Calculated properties

compound & system & method & remark & result \\
\hline
methylated amorphous SiO2 (a model of SiOCH), with 2.8 Si-CH3 and 1.4 OH per nm² & reaction O-H* + MoO2Cl2 → O-MoO2Cl* + HCl at a full inhibitor layer of bis(dimethylamino)dimethylsilane (bound by SiMe2(NMe2)2 + H* → SiC4H12N* + C2H7N; 0.7 per nm²), 1.45 nm² cell, gas at 10 Pa & transition-state theory on r²SCAN+rVV10 & not checked against measurements; one patch of a glass that a learned potential made; the slab may have a lower form; with estimated vibrations & log10 of the rate constant of desorption of the gaseous product in s⁻¹ (400 °C) 13.0; log10 of the reaction probability per collision (400 °C) -8.8 \\
amorphous Si3N4 with 4.3×10¹⁴ cm⁻² NH2 and 4.3×10¹⁴ cm⁻² NH & reaction [C2H2N3]* + Ru(tmm)(CO)3 → [C2H2N3]Ru(tmm)(CO)2* + CO (Ru(tmm)(CO)3 = tricarbonyl(trimethylenemethane)ruthenium) at a full inhibitor layer of 1,2,4-triazole (bound by triazole + NH2* → C2H2N3* + NH3; 3.4 per nm²), less one molecule per cell,, A = 1.16 nm², P = 10 Pa & transition-state theory on optB88-vdW//r²SCAN+rVV10 & not checked against measurements; its edge-sharing tetrahedra may be unusually reactive; one patch of a glass that a learned potential made; the separated products may be too high; the slab has a lower form; with estimated vibrations & log10 of the rate constant of desorption of the gaseous product in s⁻¹ (250 °C) 12.6 \\